Calculated properties

Within r2SCAN with HSE06 band edges, Zn on Sc's site in cubic Sc2O3 (Ia-3) (site 8a at 0 0 0, in the growth that favours it most) is found to have a formation energy with Fermi level in mid gap of 0.33 eV.